crystal & space group & functional & net spin moment [μB per atom] \\
\hline
Co4Zn & I4/m & GGA-PBEsol & 1.19 \\